Relaxed structures from a DFT study of Be on Si's site at the C core of the 90° Shockley partial in SiC (F-43m)

They can include metastable forms and reference structures, such as a clean host or a free molecule. Learned potentials proposed many of the starting structures, and made any amorphous part.

The defect in the dipole's cell (BeC288Si287, charge -1, net moment 1 μB), relaxed in r2SCAN:
576
Lattice="15.0888 -15.1411 0.0158 16.9147 15.1411 -0.0209 0 0 12.3218" pbc="T T T"
Si 17.457 -12.283 0.012
C 12.055 -10.414 0.012
Si 13.837 -9.778 0.01
C 8.443 -7.881 0.018
C 13.825 -7.882 0.007
Si 15.612 -7.253 0.005
C 15.649 -5.362 0.004
C 20.932 -5.376 0.003
Si 22.707 -4.775 0.011
Si 6.601 -4.694 0.012
C 22.758 -2.889 0.021
C 27.847 -2.912 0
C 6.525 -2.803 0.006
Si 2.873 -2.195 0.011
Si 14.036 -2.198 0.001
C 2.615 -0.307 0.033
C 14.291 -0.315 0.003
Si 0.808 0.322 0.005
Si 6.05 0.363 0.017
C 16.276 2.211 -0.002
C 27.268 2.157 0.011
Si 18.078 2.843 -0.004
Si 29.042 2.828 -0.003
Si 12.824 2.898 -0.002
C 18.152 4.735 0.001
C 23.547 4.685 0.033
C 12.868 4.762 0.003
Si 25.351 5.33 0.007
Si 14.629 5.378 0.001
Si 19.949 5.357 0.007
C 9.34 7.244 -0.008
C 14.637 7.254 0.003
C 19.966 7.255 0.003
Si 11.103 7.86 0.011
Si 16.399 7.889 -0.002
Si 21.755 7.888 0.008
C 11.081 9.717 0.036
C 16.364 9.775 -0.006
C 21.731 9.791 -0.003
Si 12.823 10.361 -0.001
Si 18.126 10.41 -0.008
C 18.032 12.299 -0.015
Si 24.537 -2.336 0.132
Si 10.913 0.5 0.137
Si 23.539 2.757 0.074
C 25.071 -0.5 0.639
Si 8.812 0.506 1.165
C 26.599 -0.494 1.33
C 9.41 -2.732 1.448
C 13.052 -12.935 1.55
C 14.739 -10.405 1.549
C 20.031 -10.366 1.529
Si 16.507 -9.77 1.547
C 11.131 -7.886 1.548
C 16.493 -7.883 1.545
C 21.777 -7.88 1.535
Si 12.931 -7.254 1.548
Si 23.549 -7.287 1.544
Si 18.265 -7.248 1.542
C 12.968 -5.352 1.547
C 18.295 -5.367 1.542
C 7.55 -5.296 1.548
Si 9.368 -4.661 1.508
Si 14.776 -4.729 1.545
Si 20.073 -4.749 1.542
C 20.153 -2.866 1.539
C 14.881 -2.837 1.547
Si 21.931 -2.271 1.547
Si 26.966 -2.336 1.55
Si 11.339 -2.152 1.526
Si 16.702 -2.204 1.537
C 22.167 -0.377 1.495
C 16.93 -0.317 1.529
Si 18.753 0.312 1.504
Si 30.17 0.31 1.514
C 3.26 2.23 1.534
C 13.646 2.217 1.539
C 18.956 2.202 1.532
C 8.447 2.319 1.464
Si 15.424 2.85 1.54
Si 20.792 2.808 1.54
Si 4.982 2.906 1.516
Si 10.199 2.948 1.523
C 15.495 4.736 1.54
C 20.844 4.714 1.547
C 26.243 4.667 1.542
C 10.219 4.795 1.535
Si 6.698 5.406 1.505
Si 11.989 5.382 1.54
Si 17.274 5.369 1.541
C 11.99 7.242 1.549
C 17.291 7.26 1.54
Si 13.747 7.875 1.542
Si 19.07 7.892 1.541
C 13.715 9.749 1.543
C 19.042 9.788 1.536
Si 15.461 10.396 1.534
Si 20.82 10.432 1.536
C 15.373 12.281 1.522
Si 17.108 12.93 1.523
C 16.887 14.822 1.52
Si 14.813 -12.296 1.552
Si 11.131 -9.805 1.554
Si 7.545 -7.231 1.561
C 23.544 -5.441 1.552
Si 25.295 -4.833 1.614
C 3.826 -2.812 1.556
Si 5.61 -2.143 1.568
C 5.336 -0.256 1.613
C 11.755 -0.3 1.589
Si 3.479 0.345 1.564
Si 13.499 0.327 1.558
Si 26.267 2.724 1.557
Si 22.653 5.33 1.572
C 22.667 7.254 1.551
C 25.263 -2.992 1.705
C 24.38 2.11 1.664
Si 23.917 0.228 1.883
C 9.09 -0.277 2.892
Si 8.601 -2.104 3.021
C 29.279 -0.337 3.016
Si 21.34 0.267 3.026
Si 27.399 0.258 2.972
Si 7.578 2.949 3.013
C 7.58 4.802 3.04
C 15.715 -12.926 3.09
Si 17.464 -12.285 3.093
C 12.05 -10.423 3.091
C 17.396 -10.401 3.087
Si 13.834 -9.783 3.088
Si 19.151 -9.758 3.08
C 8.442 -7.884 3.098
C 13.824 -7.887 3.086
C 19.133 -7.887 3.081
Si 15.61 -7.256 3.085
Si 20.899 -7.271 3.078
Si 10.237 -7.232 3.085
C 15.648 -5.366 3.083
C 20.906 -5.415 3.082
C 10.258 -5.302 3.071
Si 22.675 -4.843 3.087
Si 12.083 -4.704 3.087
Si 17.436 -4.734 3.082
Si 6.652 -4.637 3.094
C 22.677 -3.017 3.086
C 27.851 -2.906 3.099
C 12.165 -2.806 3.096
C 17.537 -2.847 3.079
C 6.646 -2.668 3.092
Si 2.867 -2.197 3.089
Si 14.026 -2.192 3.09
Si 19.331 -2.223 3.077
C 2.623 -0.306 3.088
C 14.293 -0.309 3.111
C 19.543 -0.333 3.058
Si 0.821 0.323 3.072
Si 10.863 0.346 3.09
Si 16.101 0.323 3.087
C 11.013 2.236 3.058
C 16.283 2.212 3.078
C 21.655 2.159 3.102
C 27.242 2.161 3.07
C 5.822 2.352 3.068
Si 18.085 2.842 3.075
Si 29.03 2.816 3.064
Si 12.789 2.853 3.073
C 12.847 4.731 3.078
C 18.158 4.737 3.079
C 23.545 4.682 3.133
Si 25.351 5.326 3.09
Si 9.343 5.402 3.07
Si 14.618 5.363 3.079
Si 19.955 5.36 3.085
C 14.63 7.243 3.08
C 9.339 7.252 3.078
C 19.976 7.266 3.081
Si 11.109 7.847 3.095
Si 16.395 7.883 3.079
Si 21.771 7.905 3.087
C 11.094 9.696 3.119
C 16.362 9.77 3.074
C 21.763 9.83 3.077
Si 12.828 10.357 3.089
Si 18.123 10.407 3.073
C 18.028 12.297 3.064
Si 14.464 12.914 3.055
Si 6.013 0.502 3.215
Si 23.531 2.754 3.194
Si 24.362 -2.352 3.26
C 23.841 -0.513 3.739
Si 8.105 0.511 4.25
C 22.302 -0.502 4.412
C 8.437 2.32 4.548
C 13.037 -12.939 4.625
Si 14.806 -12.302 4.629
C 14.734 -10.41 4.63
C 20.029 -10.363 4.629
Si 11.148 -9.784 4.632
Si 16.504 -9.774 4.627
C 11.14 -7.874 4.624
C 16.49 -7.887 4.625
C 21.779 -7.88 4.619
Si 18.262 -7.253 4.622
Si 23.55 -7.281 4.635
Si 7.543 -7.233 4.639
Si 12.936 -7.249 4.625
C 12.973 -5.353 4.622
C 18.289 -5.375 4.622
C 23.547 -5.43 4.639
C 7.55 -5.301 4.634
Si 20.066 -4.765 4.622
Si 9.365 -4.664 4.623
Si 14.778 -4.73 4.623
C 20.138 -2.891 4.62
C 3.808 -2.831 4.624
C 14.886 -2.841 4.623
C 9.402 -2.735 4.619
Si 21.915 -2.332 4.616
Si 26.959 -2.282 4.633
Si 16.702 -2.205 4.621
Si 5.574 -2.144 4.629
C 26.73 -0.386 4.557
C 16.936 -0.318 4.621
Si 3.417 0.336 4.647
Si 13.434 0.339 4.647
Si 18.741 0.314 4.605
Si 30.15 0.306 4.574
C 3.253 2.229 4.622
C 13.634 2.22 4.619
C 18.946 2.206 4.619
Si 15.421 2.847 4.617
Si 20.774 2.819 4.626
Si 26.336 2.799 4.644
Si 4.978 2.911 4.62
Si 10.193 2.901 4.596
C 15.492 4.734 4.62
C 20.838 4.722 4.63
C 26.278 4.708 4.625
C 10.215 4.764 4.605
Si 6.699 5.403 4.592
Si 11.985 5.366 4.62
Si 17.273 5.366 4.619
C 11.991 7.224 4.627
C 17.289 7.256 4.619
C 22.664 7.259 4.633
Si 13.748 7.865 4.622
Si 19.068 7.888 4.62
C 13.721 9.737 4.621
C 19.037 9.781 4.614
Si 15.462 10.396 4.612
Si 20.814 10.422 4.615
C 15.375 12.285 4.6
Si 17.11 12.931 4.601
C 16.89 14.824 4.586
Si 25.306 -4.829 4.676
C 25.278 -2.978 4.728
Si 11.296 -2.154 4.651
C 5.162 -0.282 4.682
C 11.573 -0.27 4.694
Si 22.647 5.338 4.654
C 24.555 2.137 4.751
Si 24.981 0.244 4.976
C 7.824 -0.284 5.96
Si 8.319 -2.137 6.093
C 19.63 -0.336 6.104
C 29.361 -0.342 6.129
Si 21.514 0.255 6.059
Si 27.561 0.251 6.092
C 21.687 2.158 6.142
C 5.873 2.256 6.144
Si 7.587 2.935 6.101
C 7.578 4.788 6.126
Si 9.344 5.387 6.145
C 18.031 12.299 6.146
Si 14.47 12.903 6.141
C 15.708 -12.927 6.172
Si 17.457 -12.284 6.173
C 12.053 -10.417 6.173
C 17.395 -10.397 6.168
Si 13.836 -9.78 6.171
Si 19.149 -9.741 6.162
C 8.443 -7.882 6.179
C 13.824 -7.883 6.168
C 19.138 -7.869 6.162
Si 15.61 -7.254 6.167
Si 20.91 -7.251 6.161
Si 10.241 -7.242 6.166
C 15.647 -5.363 6.166
C 20.93 -5.381 6.164
C 10.272 -5.328 6.151
Si 22.708 -4.784 6.184
Si 6.6 -4.694 6.173
Si 12.092 -4.716 6.162
Si 17.437 -4.733 6.164
C 22.756 -2.902 6.181
C 27.857 -2.92 6.161
C 6.524 -2.803 6.167
C 12.195 -2.824 6.161
C 17.541 -2.844 6.161
Si 2.873 -2.195 6.173
Si 14.035 -2.198 6.163
Si 19.346 -2.221 6.156
C 2.615 -0.308 6.194
C 14.29 -0.315 6.163
Si 0.808 0.321 6.167
Si 16.09 0.323 6.151
Si 6.049 0.362 6.178
C 16.275 2.212 6.158
C 27.266 2.152 6.172
C 11.07 2.344 6.152
Si 23.544 2.745 6.237
Si 18.077 2.844 6.156
Si 29.04 2.825 6.158
Si 12.823 2.897 6.159
C 18.152 4.735 6.162
C 23.548 4.679 6.195
C 12.867 4.761 6.163
Si 25.35 5.327 6.169
Si 14.628 5.378 6.162
Si 19.948 5.357 6.167
C 9.341 7.237 6.153
C 14.636 7.254 6.164
C 19.966 7.256 6.164
Si 11.109 7.841 6.168
Si 16.399 7.889 6.159
Si 21.755 7.888 6.169
C 11.094 9.686 6.183
C 16.364 9.775 6.155
C 21.731 9.79 6.158
Si 12.827 10.352 6.158
Si 18.126 10.41 6.154
Si 10.912 0.5 6.298
Si 24.538 -2.36 6.353
C 25.053 -0.517 6.795
Si 8.812 0.505 7.326
C 26.588 -0.507 7.486
C 9.41 -2.732 7.609
C 8.447 2.318 7.626
C 13.052 -12.936 7.71
Si 14.812 -12.296 7.713
C 14.739 -10.406 7.71
C 20.031 -10.367 7.69
Si 11.129 -9.807 7.715
Si 16.507 -9.77 7.708
C 11.13 -7.887 7.709
C 16.493 -7.884 7.706
C 21.777 -7.883 7.696
Si 12.931 -7.254 7.709
Si 23.548 -7.288 7.708
Si 7.545 -7.231 7.721
Si 18.266 -7.247 7.704
C 23.548 -5.451 7.713
C 12.968 -5.353 7.708
C 18.296 -5.367 7.703
C 7.55 -5.297 7.709
Si 9.368 -4.661 7.67
Si 14.775 -4.73 7.707
Si 20.077 -4.745 7.706
C 20.158 -2.864 7.697
C 3.825 -2.812 7.717
C 14.88 -2.837 7.708
Si 26.945 -2.359 7.717
Si 21.958 -2.282 7.735
Si 11.339 -2.152 7.687
Si 16.701 -2.204 7.7
Si 5.609 -2.144 7.729
C 22.158 -0.383 7.661
C 11.755 -0.3 7.749
C 16.93 -0.317 7.686
Si 3.479 0.344 7.725
Si 13.499 0.328 7.719
Si 18.754 0.311 7.657
Si 30.168 0.308 7.676
C 3.26 2.229 7.695
C 13.646 2.218 7.701
C 18.956 2.201 7.689
Si 26.264 2.717 7.719
Si 20.791 2.808 7.696
Si 4.982 2.906 7.677
Si 10.199 2.947 7.684
Si 15.424 2.85 7.701
C 15.494 4.736 7.702
C 20.844 4.714 7.705
C 26.242 4.663 7.703
C 10.219 4.793 7.697
Si 22.653 5.327 7.732
Si 6.697 5.405 7.667
Si 11.989 5.38 7.703
Si 17.273 5.369 7.701
C 11.99 7.238 7.713
C 17.29 7.26 7.701
C 22.667 7.253 7.712
Si 13.745 7.874 7.705
Si 19.07 7.892 7.702
C 13.714 9.748 7.705
C 19.041 9.788 7.697
Si 15.459 10.396 7.696
Si 20.82 10.432 7.697
C 15.372 12.28 7.685
Si 17.106 12.93 7.685
C 16.886 14.822 7.682
Si 25.308 -4.852 7.759
C 25.297 -3.06 7.826
C 5.336 -0.257 7.774
C 24.381 2.092 7.83
Si 23.899 0.189 8.07
C 9.09 -0.277 9.053
Si 27.389 0.252 9.127
C 17.397 -10.4 9.248
Si 13.834 -9.783 9.249
Si 19.152 -9.755 9.241
C 13.825 -7.887 9.247
C 19.137 -7.884 9.242
Si 15.611 -7.255 9.246
Si 20.904 -7.261 9.238
Si 10.237 -7.232 9.246
C 15.649 -5.365 9.245
C 20.916 -5.406 9.241
C 10.258 -5.302 9.232
Si 22.69 -4.797 9.243
Si 12.083 -4.704 9.248
Si 17.439 -4.732 9.243
C 22.729 -2.981 9.233
C 17.541 -2.846 9.241
Si 19.34 -2.224 9.236
Si 8.601 -2.103 9.182
C 2.623 -0.306 9.249
C 19.528 -0.332 9.216
C 29.275 -0.337 9.177
Si 0.821 0.323 9.233
Si 16.102 0.323 9.246
Si 21.31 0.276 9.176
C 11.014 2.236 9.22
C 16.283 2.212 9.238
C 27.243 2.16 9.23
C 5.822 2.352 9.229
Si 18.085 2.841 9.235
Si 29.03 2.815 9.224
Si 7.577 2.95 9.175
Si 12.789 2.854 9.236
C 12.846 4.733 9.242
C 18.158 4.736 9.239
C 7.58 4.802 9.202
Si 25.35 5.325 9.25
Si 9.343 5.403 9.232
Si 14.617 5.364 9.241
Si 19.955 5.36 9.245
C 14.629 7.244 9.244
C 9.339 7.251 9.24
C 19.976 7.266 9.242
Si 16.394 7.884 9.241
Si 21.771 7.905 9.247
C 16.36 9.77 9.236
C 21.763 9.83 9.237
Si 18.122 10.407 9.234
C 18.026 12.296 9.226
Si 14.457 12.913 9.217
C 15.715 -12.925 9.251
Si 17.464 -12.284 9.254
C 12.051 -10.423 9.251
C 8.442 -7.884 9.259
Si 6.652 -4.637 9.255
C 27.851 -2.907 9.262
C 12.165 -2.806 9.257
C 6.646 -2.669 9.253
Be 24.435 -2.661 9.333
Si 2.866 -2.197 9.25
Si 14.027 -2.192 9.251
C 14.294 -0.308 9.272
Si 10.863 0.347 9.252
C 21.646 2.165 9.258
C 23.544 4.68 9.293
Si 11.107 7.851 9.261
C 11.092 9.692 9.285
Si 12.82 10.359 9.252
Si 6.013 0.502 9.376
Si 23.528 2.748 9.351
C 23.688 -0.294 10.034
Si 8.105 0.511 10.411
C 22.264 -0.442 10.597
Si 21.974 -2.321 10.737
C 26.722 -0.379 10.716
Si 30.15 0.307 10.732
C 8.437 2.321 10.709
C 16.889 14.825 10.746
C 13.038 -12.938 10.786
Si 14.807 -12.301 10.79
C 14.736 -10.409 10.79
C 20.03 -10.362 10.79
Si 11.15 -9.782 10.792
Si 16.506 -9.772 10.788
C 11.141 -7.872 10.785
C 16.492 -7.885 10.786
C 21.78 -7.877 10.779
Si 23.549 -7.27 10.792
Si 7.544 -7.233 10.799
Si 12.937 -7.248 10.786
Si 18.265 -7.248 10.782
C 12.974 -5.352 10.783
C 18.296 -5.369 10.783
C 23.545 -5.423 10.798
C 7.55 -5.3 10.794
Si 20.077 -4.75 10.777
Si 25.295 -4.786 10.83
Si 9.365 -4.663 10.784
Si 14.779 -4.729 10.784
C 20.165 -2.874 10.778
C 3.807 -2.831 10.785
C 14.887 -2.841 10.784
C 9.403 -2.735 10.78
Si 26.922 -2.283 10.775
Si 11.296 -2.154 10.812
Si 16.704 -2.205 10.781
Si 5.574 -2.144 10.79
C 5.162 -0.282 10.843
C 16.933 -0.318 10.782
Si 3.417 0.336 10.808
Si 13.435 0.339 10.808
Si 18.735 0.315 10.766
C 3.254 2.23 10.783
C 13.635 2.22 10.781
C 18.944 2.207 10.78
Si 15.422 2.847 10.777
Si 20.771 2.822 10.785
Si 26.343 2.805 10.801
Si 4.978 2.912 10.781
Si 10.193 2.903 10.758
C 15.493 4.734 10.781
C 20.837 4.724 10.791
C 26.28 4.713 10.785
C 10.215 4.766 10.768
Si 22.646 5.34 10.812
Si 6.7 5.406 10.752
Si 11.984 5.371 10.785
Si 17.274 5.366 10.78
C 11.988 7.232 10.796
C 17.289 7.256 10.78
C 22.664 7.26 10.793
Si 13.746 7.869 10.785
Si 19.069 7.888 10.781
C 13.717 9.74 10.785
C 19.037 9.781 10.774
Si 15.459 10.397 10.775
Si 20.814 10.422 10.775
C 15.371 12.286 10.762
Si 17.108 12.931 10.763
C 25.262 -2.95 10.876
C 11.574 -0.27 10.855
C 24.561 2.155 10.914
Si 25 0.251 11.18
C 7.824 -0.284 12.121
Si 21.48 0.266 12.229
Si 27.567 0.257 12.247
C 15.709 -12.926 12.333
C 17.396 -10.396 12.329
Si 19.149 -9.739 12.322
C 19.14 -7.866 12.323
Si 10.242 -7.241 12.326
Si 20.911 -7.247 12.319
C 10.273 -5.328 12.312
Si 12.092 -4.715 12.323
Si 17.44 -4.731 12.322
C 12.195 -2.824 12.322
C 17.545 -2.843 12.32
Si 19.351 -2.219 12.307
Si 8.319 -2.137 12.254
C 19.617 -0.332 12.273
C 29.362 -0.339 12.288
Si 16.09 0.322 12.314
C 21.681 2.165 12.307
C 5.873 2.257 12.305
C 11.07 2.345 12.313
Si 7.587 2.937 12.262
C 7.579 4.791 12.287
Si 9.345 5.392 12.305
Si 14.465 12.905 12.301
